formula, symmetry, case, theory, remark, result
trigonal titanium tantalum aluminum carbide Ti3Ta3Al2C4, P-3m1, "neutral vacancy on the C sublattice (site 1 of 2), 48-atom simulation cell, with respect to the elemental phases", PBEsol, doubtful, formation energy E_f 2.7 eV
rhombohedral indium aluminum oxide InAl3O6, R3, "neutral native In interstitial, 40-atom simulation cell, with respect to the elemental phases", RPBE+D3, doubtful: it includes the strain energy of another functional's geometry, formation energy E_f 10.2 eV
monoclinic Ge2Si5, Cm, "neutral vacancy on the Si sublattice (site 3 of 10), 42-site supercell, μ_Si at the Si-rich limit", PBEsol, -, formation energy E_f 3.1 eV
(100)-oriented monoclinic iron cobalt silicide FeCoSi2 surface, P21, film thickness 4.4 Å, PBE, -, net spin moment 0.5 μB per atom